TASK run on nitrogen on oxygen's site with extra fluorine near the interface of amorphous SiO2 on amorphous InGaZnO4, model 2, 1.5 Å into the amorphous InGaZnO4 from interface 1 (remark: one site in one model; one charge is only metastable; the glass itself may hold the carrier; includes a wider rearrangement of the stack; an unsure charge correction; the same calculation in HSE06 missed its lab check) finished: (+3/+2) charge transition level above the VBM of amorphous InGaZnO4 = -0.29 eV
TASK run on Fe on Ga's site with added H near the interface of amorphous Al2O3 on amorphous InGaZnO4, 2.3 Å into the amorphous InGaZnO4 from interface 1 (remark: one site in one model; one charge is only metastable; the glass itself may hold the carrier; the same calculation in HSE06 missed its lab check) finished: (+1/0) charge transition level above the VBM of amorphous InGaZnO4 = 2.70 eV